Computed values

| Compound | System | Method | Remark | ΔG of adsorption at 200 °C and a pressure of 10 Pa, harmonic adsorbate model [eV] | ΔG of adsorption at 300 °C and a pressure of 10 Pa, harmonic adsorbate model [eV] | ΔG of adsorption at 400 °C and a pressure of 10 Pa, harmonic adsorbate model [eV] |
|---|---|---|---|---|---|---|
| MoF6 surface species on a Mo3Si(110) slab with silicon termination | - | optB88-vdW//rev-vdW-DF2 | the same calculation in rev-vdW-DF2 missed its lab check on binding energies | -1.08 | -0.85 | -0.63 |
| AlI(ads) on Mo(111) | - | r²SCAN+rVV10//rev-vdW-DF2 | the same calculation in rev-vdW-DF2 missed its lab check on binding energies | -3.22 | -2.97 | -2.72 |
| Al(acac)Cl2 adsorbed on Al/Ir-terminated IrAl(110) | acac: acetylacetonate | rev-vdW-DF2 | this method missed its lab check on binding energies; some starts fell apart, so it may be short-lived | -0.18 | 0.17 | 0.50 |
| CO2 surface species on a TaSi2(10-12) slab with silicon termination | - | r²SCAN+rVV10//rev-vdW-DF2 | the same calculation in rev-vdW-DF2 missed its lab check on binding energies; the surface itself rearranges; some starts fell apart, so it may be short-lived | 0.42 | 0.68 | 0.93 |
| Ni(CO)4(ads) on Ni(111) | - | rev-vdW-DF2 | this method missed its lab check on binding energies; some starts fell apart, so it may be short-lived | -1.46 | -1.19 | -0.93 |
| HF/γ-TiAl(110) (Al-terminated) | - | RPBE//rev-vdW-DF2 | the same calculation in rev-vdW-DF2 missed its lab check on binding energies; some starts fell apart, so it may be short-lived | 0.76 | 0.94 | 1.12 |
| MoH2Cp2 adsorbed on Si-terminated hexagonal MoSi2(10-11) | - | rev-vdW-DF2 | this method missed its lab check on binding energies | 0.08 | 0.34 | 0.60 |
| NH3 adsorbate on the silicon-terminated (111) face of TiSi2 in the C54 structure | - | rev-vdW-DF2 | this method missed its lab check on binding energies | 0.50 | 0.72 | 0.95 |
| HCN/CoSi(100) with mixed Co/Si termination | - | rev-vdW-DF2 | this method missed its lab check on binding energies | -0.05 | 0.19 | 0.44 |
| SiH3F adsorbed on Ni-terminated δ-Ni2Si(100) (axes b < a < c) | - | RPBE//rev-vdW-DF2 | the same calculation in rev-vdW-DF2 missed its lab check on binding energies | 0.00 | 0.25 | 0.49 |
| CH3CHCH2 adsorption on Ru/Si-terminated CsCl-type RuSi(110) | - | rev-vdW-DF2 | this method missed its lab check on binding energies | 0.38 | 0.65 | 0.90 |
| adsorbed cyclo-CH2CH2CH2CHCH on the (111) surface of iridium | - | r²SCAN+rVV10//rev-vdW-DF2 | the same calculation in rev-vdW-DF2 missed its lab check on binding energies | -0.48 | -0.19 | 0.09 |
| SiBr3N(CH3)2 adsorbed on Si-terminated NbSi2(10-12) | - | r²SCAN+rVV10//rev-vdW-DF2 | the same calculation in rev-vdW-DF2 missed its lab check on binding energies | 0.64 | 0.93 | 1.21 |
| MoOBr2 adsorbed on Si-terminated Mo5Si3(110) | - | RPBE//rev-vdW-DF2 | the same calculation in rev-vdW-DF2 missed its lab check on binding energies | -0.93 | -0.61 | -0.29 |
| SiO surface species on an Al3Ti(110) slab with aluminum termination | - | rev-vdW-DF2 | this method missed its lab check on binding energies; some starts fell apart, so it may be short-lived | -1.33 | -1.08 | -0.83 |
| O2(ads) on Ru(10-11) | - | r²SCAN+rVV10//rev-vdW-DF2 | the same calculation in rev-vdW-DF2 missed its lab check on binding energies; some starts fell apart, so it may be short-lived | -1.20 | -0.96 | -0.72 |